First-principles data

r2SCAN ΔSCF on r2SCAN+rVV10 geometries run on fluorinated β-Ga2O3(010), with 2.9 terminal F and 8.7 bridging F per nm², surface Ga atom (bonded to 2 O and 2 F, and to Cl of the adsorbate; 1.2 Å below the adsorbate-free surface's top heavy atom) beside reacted HfCl4 (split into Cl3Hf (on F and Ga) and Cl (on Ga)), coverage 0.73 per nm² (remark: its lab check passed, but had no case like this; the surface is metastable, as it has a lower form; its calibration, in a metal, may not carry over; other products may be lower) finished: binding energy Eb of the gallium 2p3/2 level with respect to the vacuum level of the surface without adsorbates (calibrated to one measured line) = 1125.13 eV
HSE06 ΔSCF on r2SCAN+rVV10 geometries run on pristine GaN (101̄0) facet, surface Ga atom (bonded to 3 N, and to F of the adsorbate; 0.1 Å below the adsorbate-free surface's top heavy atom; one of 2 alike) beside the adsorbed product of the step WF6 → WF5* + F*, coverage 1.01 per nm² (remark: its lab check passed, but had no case like this; its calibration, in a metal, may not carry over; the product may have lower forms) finished: binding energy Eb of the gallium 2p3/2 level with respect to the vacuum level of the surface without adsorbates (calibrated to one measured line) = 1122.08 eV